We ran rev-vdW-DF2 on Pt_Pd in monoclinic PdSn4 (space group #12) (1 out of 6) and found that its electronic DOS in a window of about ±0.4 eV centered on the Fermi energy is 0.442 states/eV per atom.

When hexagonal Nb4GaC3 (space group #194) is calculated with vdW-DF-C09, the electronic DOS in a window of about ±0.4 eV centered on the Fermi energy is 0.299 states/eV per atom.

We ran LDA on Hf4TiV2N7 (space group R3m) (remark: not the ground state; doubtful) and found that its electronic DOS in a window of about ±0.4 eV centered on the Fermi energy is 0.491 states/eV per atom.

We ran r2SCAN on neutral V_Au (site 2 of 2) in orthorhombic Ba2Au3Cu (space group #69) (36 atoms/cell) and found that its electronic DOS in a window of about ±0.4 eV centered on the Fermi energy is 0.393 states/eV per atom.